Within r²SCAN, FeAg in P4/mmm (remark: doubtful: it includes the strain energy of another functional's geometry) is found to have a mixing energy relative to Ag and Fe in the Fm-3m structure of 12.69 meV/atom.